Simulation summary

compound; space group; functional; result
CaPt2SbSn; P21/m; r2SCAN; "N_3d(EF) of Ca in states/(eV·Ca atom) 0.29; N_5d(EF) of Pt in states/(eV·Pt atom) 0.27; N_5s(EF) of Sn in states/(eV·Sn atom) 0.051; N_5p(EF) of Sn in states/(eV·Sn atom) 0.31; N_5s(EF) of Sb in states/(eV·Sb atom) 0.045; N_5p(EF) of Sb in states/(eV·Sb atom) 0.46"
LiDySn; P63mc; r2SCAN; "N_5d(EF) of Dy in states/(eV·Dy atom) 0.41; N_5s(EF) of Sn in states/(eV·Sn atom) 0.002; N_5p(EF) of Sn in states/(eV·Sn atom) 0.082"
LaRhIn2; Cmcm; r2SCAN; "N_5d(EF) of La in states/(eV·La atom) 0.52; N_4f(EF) of La in states/(eV·La atom) 0.057; N_4d(EF) of Rh in states/(eV·Rh atom) 0.27; N_5s(EF) of In in states/(eV·In atom) 0.056; N_5p(EF) of In in states/(eV·In atom) 0.25"
CaIr5Ti4; P4/mmm; r2SCAN; "N_3d(EF) of Ca in states/(eV·Ca atom) 0.23; N_3d(EF) of Ti in states/(eV·Ti atom) 0.96; N_5d(EF) of Ir in states/(eV·Ir atom) 0.34"
Ni2RhCu5; Pbam; r2SCAN; "N_3d(EF) of Ni in states/(eV·Ni atom) 1.12; N_4d(EF) of Rh in states/(eV·Rh atom) 1.55; N_3d(EF) of Cu in states/(eV·Cu atom) 0.17"
C6LaY2; C2/m; r2SCAN; "N_5d(EF) of La in states/(eV·La atom) 0.52; N_4f(EF) of La in states/(eV·La atom) 0.13; N_4d(EF) of Y in states/(eV·Y atom) 0.41; N_2p(EF) of C in states/(eV·C atom) 0.15"
YRhSb; P-62m; r2SCAN; "N_4d(EF) of Y in states/(eV·Y atom) 0.40; N_4d(EF) of Rh in states/(eV·Rh atom) 0.59; N_5s(EF) of Sb in states/(eV·Sb atom) 0.080; N_5p(EF) of Sb in states/(eV·Sb atom) 0.31"
Ta5GaGe2; I4/mcm; r2SCAN; "N_5d(EF) of Ta in states/(eV·Ta atom) 0.87; N_4s(EF) of Ga in states/(eV·Ga atom) 0.010; N_4p(EF) of Ga in states/(eV·Ga atom) 0.13; N_4s(EF) of Ge in states/(eV·Ge atom) 0.018; N_4p(EF) of Ge in states/(eV·Ge atom) 0.11"
Ge2In3IrY3; P-62m; r2SCAN; "N_4d(EF) of Y in states/(eV·Y atom) 0.42; N_5d(EF) of Ir in states/(eV·Ir atom) 0.16; N_5s(EF) of In in states/(eV·In atom) 0.011; N_5p(EF) of In in states/(eV·In atom) 0.12; N_4s(EF) of Ge in states/(eV·Ge atom) 0.012; N_4p(EF) of Ge in states/(eV·Ge atom) 0.066"
IrPdZr4; Cmmm; r2SCAN; "N_4d(EF) of Zr in states/(eV·Zr atom) 0.57; N_5d(EF) of Ir in states/(eV·Ir atom) 0.31; N_4d(EF) of Pd in states/(eV·Pd atom) 0.25"
diyttrium carbide; Fd-3m; r2SCAN; "N_4d(EF) of Y in states/(eV·Y atom) 0.81; N_2p(EF) of C in states/(eV·C atom) 0.064"
AgS; Cmcm; r2SCAN; "N_4d(EF) of Ag in states/(eV·Ag atom) 0.16; N_3p(EF) of S in states/(eV·S atom) 0.42"
Ga3Pd2Sc2; C2/m; r2SCAN; "N_3d(EF) of Sc in states/(eV·Sc atom) 0.99; N_4d(EF) of Pd in states/(eV·Pd atom) 0.21; N_4s(EF) of Ga in states/(eV·Ga atom) 0.038; N_4p(EF) of Ga in states/(eV·Ga atom) 0.39"
HfPd5As; P4/mmm; r2SCAN; "N_5d(EF) of Hf in states/(eV·Hf atom) 0.38; N_4d(EF) of Pd in states/(eV·Pd atom) 0.23; N_4s(EF) of As in states/(eV·As atom) 0.13; N_4p(EF) of As in states/(eV·As atom) 0.58"
Ag2Au8In3; C2/m; r2SCAN; "N_4d(EF) of Ag in states/(eV·Ag atom) 0.067; N_5d(EF) of Au in states/(eV·Au atom) 0.088; N_5s(EF) of In in states/(eV·In atom) 0.17; N_5p(EF) of In in states/(eV·In atom) 0.42"
Au2BaLaZn2; P-3m1; r2SCAN; "N_5d(EF) of Ba in states/(eV·Ba atom) 0.64; N_5d(EF) of La in states/(eV·La atom) 0.93; N_4f(EF) of La in states/(eV·La atom) 0.13; N_5d(EF) of Au in states/(eV·Au atom) 0.044; N_3d(EF) of Zn in states/(eV·Zn atom) 0.005"
AgGa2SiSr; Imm2; r2SCAN; "N_4d(EF) of Sr in states/(eV·Sr atom) 0.24; N_4d(EF) of Ag in states/(eV·Ag atom) 0.056; N_4s(EF) of Ga in states/(eV·Ga atom) 0.041; N_4p(EF) of Ga in states/(eV·Ga atom) 0.21; N_3p(EF) of Si in states/(eV·Si atom) 0.21"
BaZn5; Pnma; r2SCAN; "N_5d(EF) of Ba in states/(eV·Ba atom) 0.92; N_3d(EF) of Zn in states/(eV·Zn atom) 0.007"
Rh3Si2Sr; Imma; r2SCAN; "N_4d(EF) of Sr in states/(eV·Sr atom) 0.15; N_4d(EF) of Rh in states/(eV·Rh atom) 0.36; N_3p(EF) of Si in states/(eV·Si atom) 0.27"
FeSb2Tm6; P-62m; r²SCAN+rVV10; "N_5d(EF) of Tm in states/(eV·Tm atom) 0.71; N_3d(EF) of Fe in states/(eV·Fe atom) 0.25; N_5s(EF) of Sb in states/(eV·Sb atom) 0.012; N_5p(EF) of Sb in states/(eV·Sb atom) 0.11"
Cu7Mg3Si4; C2/m; r2SCAN; "N_3d(EF) of Cu in states/(eV·Cu atom) 0.092; N_3p(EF) of Si in states/(eV·Si atom) 0.44"
Ag5Al6Zn; C2/m; r2SCAN; "N_4d(EF) of Ag in states/(eV·Ag atom) 0.063; N_3d(EF) of Zn in states/(eV·Zn atom) 0.013; N_3p(EF) of Al in states/(eV·Al atom) 0.31"
Zn3Zr; P63/mmc; r2SCAN; "N_4d(EF) of Zr in states/(eV·Zr atom) 1.09; N_3d(EF) of Zn in states/(eV·Zn atom) 0.015"
CuPt6Sn; P4/mmm; r2SCAN; "N_5d(EF) of Pt in states/(eV·Pt atom) 0.99; N_3d(EF) of Cu in states/(eV·Cu atom) 0.51; N_5s(EF) of Sn in states/(eV·Sn atom) 0.25; N_5p(EF) of Sn in states/(eV·Sn atom) 0.16"